DFT results

DFT-r2SCAN gives an As–H defect pair (As(Si)–H(i)) in 4H-SiC in No. 186 (4H polytype, charge 0, Cs symmetry, atom: the defect's H, with 3 Si, 1 As and 3 C as neighbours) an on-site IFC along the stiffest principal axis (rest of the lattice fixed) of 7.95 eV/Å², an on-site force constant along the intermediate principal axis (all other atoms fixed) of 7.57 eV/Å², an on-site force constant along the softest direction (all other atoms fixed) of 7.29 eV/Å² and a harmonic zero-point energy difference (H minus D) of 77 meV.